1. monoclinic C1 Ge6 Sn1 (Cm): GFN1-xTB (tight binding) frequency of the highest optical mode at Γ in the computed cell 498.5 cm⁻¹
2. tetragonal Cl4 Cs1 Ge1 Rb1 (I4mm): DFT-HSE06 frequency of the highest optical mode at Γ in the computed cell 209.3 cm⁻¹
3. RbKAu2C4 (P-4m2): DFT-PBEsol frequency of the highest optical mode at Γ in the computed cell 2006 cm⁻¹, alloy formation enthalpy from the P42/mmc parent compounds KAuC2 and RbAuC2 -1.634 meV per atom
4. orthorhombic At2 H4 Li5 Na1 (C222): PET-MAD-S 1.6 (machine-learned potential) frequency of the highest optical mode at Γ in the computed cell 878.9 cm⁻¹, alloy formation enthalpy from the I4/mmm parent compounds Na3H2At and Li3H2At 4.442 meV per atom